Calculations on Bi on CdSe(0001) with r²SCAN yield an energy per unit interface area of 0.50 J/m2.
With r²SCAN, we obtain for ZrSi on Si(001), with segregated Ag an energy per unit interface area of 1.64 J/m2.
With r²SCAN, we obtain for the Ge(111)–TaC interface an energy per unit interface area of 1.30 J/m2.
With r²SCAN, we obtain for the 6H-SiC(0001)–Be interface an energy per unit interface area of 2.13 J/m2.